First-principles data

According to r2SCAN ΔSCF on r2SCAN+rVV10 geometries, a surface Hf atom (bonded to 5 O and H, and to C of the adsorbate; 0.8 Å below the adsorbate-free surface's top heavy atom) beside intact adsorbed ZnEt2 on clean monoclinic HfO2(001) surface (coverage 0.95 × 10¹⁴ cm⁻²) (remark: its lab check passed, but had no case like this; the surface is metastable, as it has a lower form; less sure for a transition metal in a compound) has a core-level Hf 4f7/2 binding-energy shift (relative to the substrate's own line) of 0.24 eV, an initial-state part of the Hf 4f7/2 shift (relative to the substrate's own line) of 0.19 eV and a final-state (screening) part of the Hf 4f7/2 shift (relative to the substrate's own line) of 0.05 eV.